Within ωB97M-V/SMD//B3LYP-D4, the aqueous-phase oxidation of SiH$_2$(SiH$_3$)-SiH$_3$ (a model cluster for silicon) by HO$_2$⁻ at the Si-Si bond (no additional explicit water molecules, 1 M etchant, stepwise oxidation) (remark: this method missed its lab check; no saddle was found, so a constrained structure stands in for it; with so few waters the separated reactants lie too high, so the etchant seems too reactive) is found to have a ΔG‡(TS1) vs. separated reactants (Si–O formation, 25 °C) of 28.6 kJ mol⁻¹.
Within rev-vdW-DF2, the dissociation of adsorbed CH$_3$CH$_2$I into adsorbed C$_2$H$_5$ and I on CO-precovered Rh(111) (9.9 CO per nm²) (1.01 nm² of surface per periodic cell) (remark: this method missed its lab check on clean surfaces' barriers) is found to have an activation energy from the adsorbed reactant of 0.88 eV, a reverse reaction barrier with respect to separately adsorbed products of 0.97 eV and a ΔE$_a$,app (covered − clean), with gas-phase reference states of 0.95 eV.
Within RPBE on rescaled r2SCAN geometries, an excess nitrogen atom in a-Ta$_4$N (one amorphous cell, energetically most favourable site, Ta 2.08 Å, Ta 2.09 Å, Ta 2.11 Å, Ta 2.14 Å, Ta 2.15 Å nearby, zero-point energy excluded) (remark: not checked against measurements; a learned potential made the glass) is found to have a solution energy E$_s$ per dissolved atom at the energetically preferred site, from N$_2$ gas of -2.28 eV.
Within optB88-vdW//rev-vdW-DF2, atomic H on the (110) facet of CoAl terminated by both Al and Co, precovered with 3.3 CH$_2$CHCH$_2$ per square nanometre (0.91 nm² of surface per periodic cell) (remark: the same calculation in rev-vdW-DF2 missed its lab check on clean surfaces) is found to have an energy of formation from H$_2$(g) of -0.75 eV and a change in adsorption energy relative to the clean surface (positive = weaker binding) of -0.08 eV.
Within PBE0-D3(BJ)//ωB97X-D3(BJ), the gas-phase dissociation Mg(NEtMe)2 → Mg(NEtMe) + NEtMe (remark: not checked against measurements) is found to have a bond dissociation energy at 0 K of 2.78 eV.
Within HSE06 (partly with r2SCAN force constants) + T-matrix and Boltzmann transport, a Cr atom occupying a Ga lattice site in wurtzite GaN (1×10^20 uncharged defects per cm³, each with 3 unpaired electrons, mean over directions) (remark: the same calculation in r2SCAN missed its lab check; leaves out scattering by the defect's spin or reorientation; from a small supercell, whose images affect the defect strongly; the force constants are rough) is found to have a lattice thermal conductivity κ$_L$ at 300 K for a boundary mean free path of 20 nm of 19.0 W/(m K), a lattice thermal conductivity κ$_L$ at 300 K for a boundary mean free path of 100 nm of 45.6 W/(m K) and a lattice thermal conductivity κ$_L$ at 300 K for a boundary mean free path of 1000 nm of 84.3 W/(m K).
Within r2SCAN+rVV10 on r2SCAN geometries, the recoil ejection of SiH2 from the surface of H-passivated Si$_{0.5}$Ge$_{0.5}$(100)-2×1 (one H on every dimer atom) after an uptake of 2.4 HF/nm² (outward momentum normal to the surface imparted to the entire SiH$_2$ moiety, attached via 2 Si–Ge bonds with its Si lying 2.95 Å beneath the topmost atom, 1.22 nm² simulation cell, 0 K) (remark: not checked against measurements) is found to have a ΔE for removal of neutral SiH$_2$ to infinity (all atoms frozen) of 4.96 eV.
An O atom (bonded to 3 Ga at 1.84 to 2.04 Å) in amorphous In-Ga-Zn-O (In:Ga:Zn = 1:4:1) (no defects, quench #3) was studied in r2SCAN (remark: such values missed their lab check; a learned potential made the glass), where its ¹⁷O QCC (C_Q) equals 4.49 MHz and its quadrupolar asymmetry parameter η$_Q$ equals 0.33.
Within r2SCAN+rVV10, MoCl$_5$-adsorbed hydroxylated m-HfO$_2$ (001) surface, 7.6 bridging OH groups/nm² (coverage 0.95 per nm², reacted: split into MoCl4 (on Hf and O) and Cl (on Hf), 1 Mo-Cl bond opened) (remark: not checked against measurements; other products may be lower) is found to have a reactive chemisorption energy, gas-phase reference (negative = exothermic) of -2.41 eV.
An O atom (bonded to 1 In and 2 Ga; 3.48 Å from the defect) at an O vacancy (charge 0; the missing O was bonded to 2 Ga and 1 Zn; nearest metals Zn at 1.5 Å, Ga at 1.8 Å, Ga at 2.1 Å, Zn at 3.1 Å and Zn at 3.3 Å) in amorphous In-Ga-Zn-O (In:Ga:Zn = 1:1:2) was studied in LAK on r2SCAN geometries (remark: such values missed their lab check; a learned potential made the glass; includes a lasting rearrangement of the glass), where its ¹⁷O QCC (C_Q) equals 5.10 MHz.
An O atom (bonded to 3 Ga; 2.90 Å from the defect) at an O vacancy (charge +2; the missing O was bonded to 3 Ga; nearest metals Ga at 1.7 Å, Ga at 2.1 Å, Ga at 2.8 Å, Ga at 3.1 Å and Ga at 3.6 Å) in amorphous Ga$_2$O$_3$ (a-Ga$_2$O$_3$) was studied in r2SCAN (remark: such values missed their lab check; a learned potential made the glass; includes a lasting rearrangement of the glass), where its ¹⁷O QCC (C_Q) equals 4.39 MHz and its quadrupolar asymmetry parameter η$_Q$ equals 0.53.
Pr-doped polar orthorhombic Hf$_{0.5}$Zr$_{0.5}$O$_2$ (Pca2₁) with Pr on 6.25% of cation sites and charge-compensating vacancies on 1.56% of O sites (cell relaxed to zero stress, single Hf$_{15}$Zr$_{15}$Pr$_2$O$_{63}$ SQS, all units switched together through Pbcm, oxygen penetrating the cation planes) was studied in r2SCAN (remark: not checked against measurements), where its ferroelectric switching barrier equals 147.4 meV per formula unit, its E$_{reversed}$ − E$_{initial}$ (dopants fixed in place) equals 5.5 meV per formula unit and its spontaneous polarization P$_s$ (half the switched charge along c) equals 66.8 μC/cm².
Within r2SCAN, cubic TaC in Fm-3m (tensile axis ∥ [111], all other σ$_{ij}$ = 0) (remark: past the first instability in r2SCAN) is found to have a frequency of the softest non-translational phonon mode in a small supercell under 12.5% tensile strain (negative values denote imaginary modes) of -0.47 THz, a frequency of the softest non-translational phonon mode in a small supercell under 15% tensile strain (negative values denote imaginary modes) of -1.42 THz, a frequency of the softest non-translational phonon mode in a small supercell under 17.5% tensile strain (negative values denote imaginary modes) of -1.92 THz and a frequency of the softest non-translational phonon mode in a small supercell under 27.5% tensile strain (negative values denote imaginary modes) of -7.04 THz.
The reaction BH3 → BH2* + H* (dissociative adsorption) on bare cubic TaN(100), distorted (cell cross-section 1.54 nm² parallel to the surface) was studied in transition-state theory on rev-vdW-DF2//r2SCAN+rVV10 (remark: r2SCAN+rVV10 missed its lab check on barriers; its electronic state is in doubt; the ideal slab's distortion is peculiar to this cell), where its log₁₀ of the first-order rate constant for reaction from the adsorbed state, in s⁻¹, at 100 °C equals 3.2, its log₁₀ of the first-order rate constant for reaction from the adsorbed state, in s⁻¹, at 200 °C equals 5.4, its log₁₀ of the first-order rate constant for reaction from the adsorbed state, in s⁻¹, at 300 °C equals 6.9 and its log₁₀ of the first-order rate constant for reaction from the adsorbed state, in s⁻¹, at 400 °C equals 7.9.
Within r2SCAN molecular dynamics, a recoiling N atom in BN (hexagonal BN structure, bonded to 3 B, 192-atom cell at 0 K, at r2SCAN+rVV10's lattice, kicked along [1 -0.27 -0.73 -0.74], 64° from pointing at a bonded neighbour, on a line that passes 0.7 Å from the B atom 4.0 Å ahead) (remark: not checked against measurements) is found to have a TDE for any surviving defect of 28.4 eV and a displacement threshold energy E$_d$ for creating a Frenkel pair of any atom of 28.4 eV.
the boron-containing Σ = 3 (110) twist boundary in body-centred cubic W (at interstitial sites, 4.69 atoms nm⁻² of solute) was studied in PBEsol + SOC + Landauer transport (remark: the same calculation in r2SCAN missed its lab check on pure metals' clean boundaries; the functionals differ widely on the added resistance; may not be converged), where its segregation-induced change in GB specific resistance equals 0.22 fΩ m², its specific resistance equals 1.86 fΩ m², its average probability of electron reflection equals 58.3 % and its Landauer conductance per unit area equals 0.3131 ×10¹⁵ S/m².
Within collision-limit rate theory on PW6B95-D3(BJ)//ωB97X-D3(BJ), the protonolysis reaction Ti(CH$_3$)Cl$_3$(g) + HCOOH(g) → Ti(HCOO)(CH$_3$)Cl$_2$(g) + HCl(g) (remark: the same calculation in ωB97M-V missed its lab check on rates; no saddle was found, and the real rate may be far lower; a second search found a slower path, over a saddle) is found to have a decadic logarithm of an upper limit on the reaction rate constant in cm³ per molecule per second at 100 °C in the high-pressure limit of -12.8, a decadic logarithm of an upper limit on the reaction rate constant in cm³ per molecule per second at 200 °C in the high-pressure limit of -12.2, a decadic logarithm of an upper limit on the reaction rate constant in cm³ per molecule per second at 300 °C in the high-pressure limit of -11.8 and a decadic logarithm of an upper limit on the reaction rate constant in cm³ per molecule per second at 400 °C in the high-pressure limit of -11.5.
gaseous MgEt(NH2) (name: amido(ethyl)magnesium) was studied in binary-encounter-Bethe (BEB) theory on G0W0 levels//ωB97X-D3(BJ) (remark: not checked against measurements), where its k$_{iz}$ (Maxwellian, T$_e$ = 2 eV) equals 5.9e-16 m³/s, its k$_{iz}$ (Maxwellian, T$_e$ = 3 eV) equals 4e-15 m³/s, its k$_{iz}$ (Maxwellian, T$_e$ = 5 eV) equals 2.2e-14 m³/s and its k$_{iz}$ (Maxwellian, T$_e$ = 10 eV) equals 1e-13 m³/s.
Within DD-PBE0 on HSE06 geometries, a complex of a Si atom occupying a Zr lattice site and an O interstitial in monoclinic ZrO$_2$ in P2$_1$/c (charge +1, spin 1/2, about C1 symmetry, nucleus: O with 1 O at 1.32 Å and 2 Zr at 2.24 to 2.55 Å, 1.32 Å from the atom with the most spin) is found to have a ¹⁷O isotropic hyperfine coupling constant of -25.5 MHz, a uniaxial hyperfine constant b of the oxygen-17 nucleus (A∥ = a + 2b) of -62.6 MHz, a ¹⁷O quadrupolar coupling constant C$_Q$ of -14.9 MHz and an integrated spin magnetization in the atom's Voronoi volume of 0.350 electrons.
Within PBE0-D3(BJ)//ωB97X-D3(BJ), the gas-phase protolysis Nb((CH3)3CN)(N(CH3)2)3 + (CH3)3CNH2 → Nb((CH3)3CNH)((CH3)3CN)(N(CH3)2)2 + HN(CH3)2 (remark: the same calculation in ωB97M-V missed its lab check on activation energies) is found to have an activation enthalpy at 298 K relative to the separated reactants on the singlet surface of 9.9 kJ mol⁻¹.
Within HSE06 on r2SCAN geometries, an O atom (bonded to 1 In and 3 Zn; 2.02 Å from the defect) at an O vacancy (charge +2; the missing O was bonded to 2 In and 2 Zn; nearest metals Zn at 2.3 Å, Zn at 2.4 Å, In at 2.5 Å, In at 2.6 Å and Zn at 2.9 Å) in indium zinc oxide (amorphous, 1 In per 3 Zn) (remark: such values missed their lab check; a learned potential made the glass) is found to have a ¹⁷O QCC (C_Q) of 1.96 MHz.
The Al_Ru–Ti_Ru defect pair in hexagonal Ru in P6$_3$/mmc (supercell size 96 sites, actual separation 5.05 Å, lattice-site separation 5.06 Å, 1 shared neighboring host atom) was studied in r2SCAN, where its relaxation volume difference ΔΩ$_{rel}$ (pair minus sum of isolated defects) equals -0.1 Å3, its maximum displacement d$_{max}$ of the host atoms equals 0.03 Å, its partial charge on aluminum from Bader analysis equals 2.00 e, its minimum Al-Ru distance equals 2.65 Å, its Al off-site displacement equals 0.00 Å and its partial charge on titanium from Bader analysis equals 1.43 e.
gaseous GeF4(OH2) (name: aquatetrafluorogermanium) was studied in G0W0@ωB97X-D3(BJ)//ωB97X-D3(BJ), where its vertical ionization energy from occupied level 7 (counted from the HOMO, degenerate levels as one) equals 18.1 eV.
one Zr atom on free-standing monolayer 1T-PtS2 with two S vacancies, one in each face and as close as they can be was studied in HSE06+rVV10 on r2SCAN+rVV10 geometries (remark: the same calculation in r2SCAN+rVV10 missed its lab check; the empty opening is metastable; a lower state that displaces an atom of the sheet isn't counted), where its binding energy at the most stable site, relative to the free atom (positive = bound) equals 7.79 eV and its energy of the most strongly bound site measured from the adatom state on the pristine sheet equals -1.93 eV.